free-standing (110) slab of monoclinic (P21/c) HfO2 with 3 cation layers, bare surfaces by one-shot HSE06 on r2SCAN+rVV10 orbitals and geometries (remark: this method missed its lab check; it may have no barrier to the lower form; only metastable; the k-mesh can miss a band edge) → IE from the bulk valence band edge (higher-E_vac face) 6.86 eV, IP (bulk VBM, lower-vacuum-level side) 6.75 eV
polar o-phase (Pca21) ZrO2 (001) film with 2 layers of metal ions and vacuum on both sides, polarization along c, per 27 Å² cell: 2 H2O on each side, 1 H⁺ removed from the positive side and added to the negative side by r2SCAN+rVV10 (remark: the same calculation in HSE06 missed its lab check; sensitive to the arrangement of H; the k-mesh can miss a band edge) → IP (bulk VBM, P⁺ surface) 6.23 eV, depth of the bulk valence band maximum below the vacuum level of the negative polar face 5.86 eV
freestanding (110)-oriented tetragonal Hf0.5Zr0.5O2 (P42/nmc) thin film with a thickness of 6 cation layers, Miller indices referred to a 3.6 × 3.6 × 5.2 Å cell, alternating Hf and Zr planes, 3 H2O adsorbed per 26 Å² cell on each surface by r2SCAN+rVV10 (remark: the same calculation in HSE06 missed its lab check; some molecules are loosely bound and turn easily; sensitive to the arrangement of H; the k-mesh can miss a band edge) → IE from the bulk valence band edge (higher-E_vac face) 6.37 eV, IP (bulk VBM, lower-vacuum-level side) 6.05 eV